Simulation summary

initially bare α-Al2O3(0001), after replacing 2.9 O per nm² by S, 1.37 nm² cell by RPBE//r²SCAN+rVV10 (remark: a rebuilt layer, which a real surface needn't reach) => vacuum-level shift ΔE_vac from the unmodified surface, with the slab-interior potential as reference 2.29 eV
a 3-atom Co cluster on bare IrO2(110), lowest form found, unreacted with the surface by RPBE (remark: the same calculation in r2SCAN+rVV10 missed its lab check; may include a change of the surface itself; rests on an intact structure that is metastable against reacting with the surface; the thin slab distorts) => E_b/n relative to isolated adatoms (positive = attractive) 0.41 eV, E_detach (one atom to an isolated adatom) 0.82 eV, formation energy per atom relative to the bulk metal 0.83 eV, per-atom atomisation energy of the adsorbed cluster into gas-phase atoms, leaving the clean slab 3.52 eV
gas-phase dissociation Si(NMe2)2(OMe) → Si(NMe2)2 + OCH3 by CCSD(T)//ωB97X-D3(BJ) (remark: not checked against measurements) => BDE(0 K) 2.92 eV
AlN (space group #186), ordered alloy with B on 1 of 4 Al sites, wurtzite-type Al3BN4, charge-neutral Cm cell, B ordered in full (0001) layers, (10-10)[-12-10] shear with the remaining stresses relaxed to zero by r2SCAN (remark: not checked against measurements; the cell distorts with no load, and only one orientation of that was followed; B has broken a bond, so the cell is no longer wurtzite; earlier instabilities weren't tested) => ideal shear strength (first maximum of the true stress) 12.3 GPa, engineering shear strain at peak shear stress 21 %, relative change in theoretical shear strength compared with the undoped material -38.0 %
complex of one oxygen vacancy and 2 fluorine atoms near the a-HfO2/a-In2O3 interface, 6.5 Å into the a-In2O3 from interface 1 by r2SCAN (remark: one site in one model; a lower structure may be missing; its depth differs with its charge; not checked against measurements) => binding energy (positive if bound) relative to 2 separate atoms of interstitial F 5.8 Å into the amorphous In2O3, Fermi level at the VBM of amorphous In2O3 2.51 eV
(101) surface of α-cristobalite SiO2 with 4.9 Q³ silanols/nm², band of the antisymmetric N-C stretch of CH3 bonded to N (3 modes per cell) at the reacting site after the step B-O-H* + Hf(NMe2)4 → B-O-Hf(NMe2)3* + HNMe2 (earlier: BCl3 binds at O-H and loses Cl as HCl, then H2O replaces the grafted group's Cl with OH, releasing HCl (twice)), in-plane cell area of 1.6 nm² by r²SCAN+rVV10 (remark: the product may have lower forms) => average length of the bonds undergoing the stretching vibration 1.451 Å, Cartesian IFC between the bonded atoms in the bond direction 20.2 eV/Å²
Si vacancy near the interface in a HfO2/SiO2/Si0.75Ge0.25(001) stack, Si0.75Ge0.25 strained to Si, 1.6 Å into the Si0.75Ge0.25 from interface 4, the lower (001) face of Si0.75Ge0.25 against SiO2, at a site bonded to 4 Si, Fermi level at the VBM of Si0.75Ge0.25, against Si by r2SCAN (remark: one site in one model; includes a wider rearrangement of the stack; not converged with the cell's size; not checked against measurements) => formation energy, charge state 0 2.41 eV
N_O near the a-HfO2/a-InGa3Zn2O8 interface, a-HfO2 side, 1.9 Å from interface 1, local coordination 3 Hf + 1 Zn by HSE06 (remark: one site in one model) => total spin magnetization in charge state +2 1 μ_B, shortest bond length of the N atom, to O, charge state +2 1.344 Å, IAO-based partial atomic charge on N at total charge +2 -0.46 e, max. Hirshfeld spin per atom (N, q = +2) 0.59 μ_B